Simulation summary

According to HSE06 ΔSCF on r2SCAN+rVV10 geometries, a C atom (bonded to 3 H and In; one of 3 alike) of intact adsorbed InMe3 on α-quartz SiO2(10-10) with 7.6 vicinal silanols per nm² (adsorbed at a surface density of 0.76 × 10¹⁴ per cm²) (remark: its lab check passed, but had no case like this) has a C 1s core ionization energy (relative to the vacuum level of the surface with no adsorbate, calibrated using one experimental peak) of 288.99 eV.

According to r2SCAN+rVV10, CO adsorbed on bare GaP(110) (coverage 0.80 per nm², intact) has a net Bader charge of the adsorbate of -0.02 e and a vacuum-level change caused by the adsorbate of -0.22 eV.

According to ωB97X-D3(BJ), the reactant complex of the gas-phase ligand exchange Mo((CH3)3CN)2(N(CH3)2)2 + SiH2Cl2 → MoH((CH3)3CN)2(N(CH3)2) + SiHCl2N(CH3)2 (spin singlet) has a S − S(separated reactants) at 298 K and 1 bar of -215.7 J/(mol K), a length of the extra molybdenum-chlorine bond connecting the two reaction partners of 3.07 Å, a Mayer bond order of the additional Mo–Cl bond between the two reactants of 0.25 and a total Hirshfeld charge of the reactant 1 fragment of 0.29 e.

At the HSE06 hybrid DFT level, a complex of Y substituting for Hf and C substituting for O (Y_Hf–C_O) in monoclinic hafnium(IV) oxide (P2_1/c) (charge 0, spin 1/2, on the O site with 3 Hf at a mean 2.08 Å, about C1 symmetry, nucleus: O with 3 Hf at 2.06 to 2.09 Å, 2.76 Å from the atom with the most spin) shows a l = 1 component of the spin population in the atom's PAW sphere of 0.021 electrons.

At the r2SCAN meta-GGA level, an O atom (bonded to 4 In; 2.56 Å from the defect) at an O vacancy holding one H (charge +1; as H on metal; the missing O was bonded to 4 In; nearest metals In at 2.2 Å, In at 2.2 Å, In at 2.5 Å, In at 2.6 Å and Ga at 3.6 Å) in indium gallium oxide (amorphous, 2 In per 1 Ga) (remark: not checked against measurements; a learned potential made the glass; without the cell's charged background, about 0.2 eV higher per unit of positive charge; with the core hole its sign may differ) shows an O 1s binding energy shift in the initial-state approximation, relative to the O mean in the pristine film of -0.04 eV and a ΔE_B(O 1s, initial state) with respect to the same site in the defect-free cell of 0.23 eV.

According to PBEsol on HSE06 geometries, Sc on Al's site next to interstitial N in wurtzite AlN (P63mc) (charge 0, spin 1/2, about Cs symmetry, nucleus: Al with 4 N at 1.87 to 1.90 Å, 4.57 Å from the atom with the most spin, mean of 2 alike) (remark: rough, as it's sensitive to the k-mesh; the isotropic part lacks core polarization) has an isotropic ²⁷Al HFCC of 6.04 MHz and a ²⁷Al dipolar hyperfine coupling b (A_∥ = a_iso + 2b) of 0.44 MHz.

At the LAK on r2SCAN geometries level, an O atom (bonded to 1 In and 2 Ga; 3.45 Å from the defect) at interstitial H (charge +1; as a hydroxyl; nearest metals In at 2.6 Å, In at 2.6 Å, In at 2.6 Å, Zn at 2.7 Å and Zn at 3.0 Å) in amorphous InGaZnO4 (cooled at 3 K/ps) (remark: such values missed their lab check; a learned potential made the glass) shows a ¹⁷O QCC (C_Q) of 3.89 MHz.

At the RPBE//r2SCAN+rVV10 level, the reaction Hf* + 4 F* + 3 Si(CH3)3(OCH3)(g) → Hf vacancy + HfF(OCH3)3(g) + 3 SiF(CH3)3(g) at a top Hf atom (originally bonded to 6 F; already out on the surface, 6.3 Å from its lattice site) on F-terminated m-HfO2(-111) (18.3 F nm⁻²) (on a reconstructed surface, cell area 1.31 nm²) (remark: r2SCAN+rVV10 missed its lab check on which materials etch; the surface has many rebuilt forms, and lower ones may exist; the surface is metastable, as it has a lower form) shows an energy of the overall reaction per atom removed of 0.53 eV.